Calculated properties

[HSE06 hybrid DFT] zincblende gallium arsenide (No. 216), gallium-site gold (Au_Ga), charge +1, spin 3/2, about C3v symmetry, nucleus: As with 3 Ga at 2.45 to 2.46 Å and 1 Au at 2.52 Å, 2.52 Å from the atom with the most spin, mean of 3 alike (remark: the ground state is unsure; rough, as it's sensitive to the k-mesh): ⁷⁵As NQCC = 56.0 MHz, electric field gradient asymmetry parameter = 0.08